Crystal, Symmetry, System, lab value, Functional, Remark, Result
In2NpF4, P-1, -, -, r²SCAN+rVV10, -, volume magnetization μ_0M 0.001 T; electron spin polarisation at ε_F -4 %
MgCN2, "P6_3/mmc, #194", Va_Mg defect, -, r²SCAN with HSE06 band edges, further charges may be stable, unpaired electron number in the q = -1 state 1; unpaired electron number in the q = -2 state 0.00
columbite-type ZnV2O6, -, "Li_Zn defect, under the most favorable growth conditions for the defect", -, r²SCAN with HSE06 band edges, -, formation energy with the Fermi level at midgap 0.71 eV
PtSe2, R-3m, -, PtSe2 (P-3m1): density = 9.53 g/cm³, r²SCAN+rVV10, -, energy above the ground-state hull 5 meV atom⁻¹; cohesive energy 4.28 eV per atom; calculated density 8.89 g/cm3; formation energy per atom including spin-orbit coupling -0.430 eV per atom
Ag2CdSiTe4, "I-42m, #121", "(001)-oriented surface, outermost layer a half layer of Ag, subsurface 2 Te, from the bulk band edges", -, HSE06, -, electron affinity χ 3.92 eV
Y10NiAl3, "P6_3/mmc, #194", "neutral Va_Y defect, 2a site (0, 0, 0), Y-rich conditions", -, r2SCAN, -, formation energy E_f 1.40 eV
LaAgTeS, R-3m, "(10-17) surface, ending in Ag over La, from the bulk band edges", -, HSE06, -, E_vac − E_VBM 4.93 eV
G-phase Hf6Co16Si7, -, "(111)-oriented surface, outermost layer Co, subsurface 3 Co", -, r2SCAN, -, vacuum work function 4.11 eV
Be2SnGeAs4, No. 82, dysprosium substitutional on tin, -, r²SCAN with HSE06 band edges, 4f levels left out, trap level E_t − E_v (1−/0) 0.03 eV; trap depth E_c − E_t (1−/0) 1.28 eV
Ti6Ga2O, "Fm-3m, #225", "(110)-oriented surface, outermost layer 2 Ti, subsurface Ti2Ga2O", -, r2SCAN, -, calculated surface band gap 0.00 eV
chalcostibite-type CuSbSe2, -, "Se_i defect, under the most favorable growth conditions for the defect", -, r²SCAN+rVV10 with HSE06 band edges, -, formation energy with the Fermi level at midgap 1.75 eV
Ir2S3, "Pbcn, #60", "N_S defect, 4c site (0, 0.55, 0.25), most favorable growth conditions for this defect", -, r²SCAN with HSE06 band edges, -, formation energy with the Fermi level at midgap 2.92 eV
Ba2MgC6O6N6, "R-3, #148", N_O defect, -, HSE06, -, trap level E_t − E_v (1+/2+) 0.76 eV; trap depth E_c − E_t (1+/2+) 4.94 eV; trap level E_t − E_v (0/1+) 1.71 eV; trap depth E_c − E_t (0/1+) 3.99 eV; trap level E_t − E_v (1−/0) 2.80 eV; trap depth E_c − E_t (1−/0) 2.90 eV
Pd2MnSn, "Fm-3m, #225", -, -, r2SCAN, -, nearest-neighbour Pd–Mn distance 2.77 Å; nearest-neighbour Pd–Sn distance 2.77 Å
delafossite AgGaO2, "R-3m, #166", N_O defect, -, r²SCAN with HSE06 band edges, further charges may be stable, unpaired electron number in the q = 0 state 1; unpaired electron number in the q = -1 state 0.00
stoiberite (Cu5V2O10), -, "(10-2)-oriented surface, outermost layer 0.5 O (out of 2 O), subsurface Cu (out of Cu2O), a half layer of O, Cu, O, a half layer of O, CuO (out of Cu2O), 1.5 O (out of 2 O) and VO", -, r2SCAN, -, surface energy 0.82 J m-2